Computed values

formula  system  theory  remark  result
w-AlN  cobalt dopant on an aluminum site (Co_Al), charge -1, spin 3/2, about C3v symmetry, nucleus: N with 3 Al at 1.84 Å and 1 Co at 2.03 Å, 2.03 Å from the atom with the most spin  r2SCAN on HSE06 geometries  in a test radical the isotropic part was over 25% off the all-electron value  ¹⁴N isotropic hyperfine coupling constant 4.71 MHz; ¹⁴N anisotropic hyperfine constant b (A∥ = a + 2b) 0.95 MHz
wurtzite GaN  potassium dopant on a gallium site (K_Ga), charge -1, spin 1/2, about Cs symmetry, nucleus: N with 3 Ga at 1.94 to 1.96 Å and 1 K at 2.33 Å, with the most spin  HSE06  -  ¹⁴N isotropic hyperfine coupling constant 31.9 MHz; ¹⁴N anisotropic hyperfine constant b (A∥ = a + 2b) 39.4 MHz; ¹⁴N quadrupole coupling constant e²qQ/h 3.95 MHz; η_Q 0.04; local spin population from Voronoi analysis 0.831 electrons; integrated s spin density inside the atomic PAW sphere 0.022 electrons
zinc-blende BN  vacancy–beryllium defect pair (v_N–Be_B), charge -1, spin 1/2, about Cs symmetry, nucleus: N with 4 B at 1.54 to 1.57 Å, 4.08 Å from the atom with the most spin, mean of 2 alike  HSE06  -  ¹⁴N isotropic hyperfine coupling constant 9.98 MHz; ¹⁴N anisotropic hyperfine constant b (A∥ = a + 2b) 1.11 MHz; ¹⁴N quadrupole coupling constant e²qQ/h 0.23 MHz; η_Q 0.52; local spin population from Voronoi analysis 0.021 electrons; integrated s spin density inside the atomic PAW sphere 0.003 electrons